First-principles data

When vacant O site near the boundary between non-crystalline HfO2 and non-crystalline SiO2 (model 2) (1.2 Å into the amorphous SiO2 from interface 1, total charge 0, reaction: Si-Si + HF → Si-F + H-Si) is calculated with r2SCAN+rVV10 (remark: one path at one site in one model; an end point may not be fully relaxed; may include a change elsewhere in the stack; not checked against measurements), the transition-state energy, ETS, with the bare neutral site and HF in the gas phase as the energy zero is 1.02 eV. We ran ωB97M-V//r2SCAN+rVV10 on the reaction O-H* + SiH(NMe2)3 → O-SiH(NMe2)2* + HNMe2 (first ligand exchange) on monoclinic ZrO2(-111) ALD starting surface with 4.5 bridging hydroxyls (OH) per nm² (1.33 nm² slab cell) (remark: r2SCAN+rVV10 missed its lab check on barriers; the path ends above the lowest product, and the step's own rise may be far lower) and found that its energetic span of the reaction path, desorption included (largest rise from any state to a later one) is 0.61 eV.